cubic HfC in Fm-3m, cubic, Sn diffusion by exchange with a vacancy, C-site substitutional–vacancy pair, vacancy also on the C site
functional: PBEsol on r²SCAN geometries
remark: the same calculation in r2SCAN missed its lab check
extrinsic diffusion activation energy (fixed vacancy concentration): 3.29 eV

cubic IrAl in Pm-3m, cubic, Ge diffusion by exchange with a vacancy, Ir-site substitutional–vacancy pair, vacancy also on the Ir site
functional: PBEsol on r²SCAN geometries
remark: the same calculation in r2SCAN missed its lab check; an upper bound
extrinsic diffusion activation energy (fixed vacancy concentration): 4.40 eV